First-principles data

At the DFT (PBE) level, PbB2GeO6 (R-3) (remark: without LO-TO splitting) shows a highest optical phonon frequency at Γ of 1189 1/cm.